With DFT (PBEsol), we obtain for Cs2SnGeBr3Cl3 (space group Pmmm) a calculated band gap of 0.00 eV. With HSE06@PBE, we obtain for InGa2P3 (space group Imm2) a calculated band gap of 2.09 eV. With DFT-LDA, we obtain for In3GaAl2P6 (space group P3m1) (+3.38% shear, axes [11-20] and [0001]) a calculated band gap of 0.73 eV. Calculations on LaYO3 (space group P3m1) (under 7.5 GPa pressure) with DFT (PBE) yield a calculated band gap of 4.14 eV.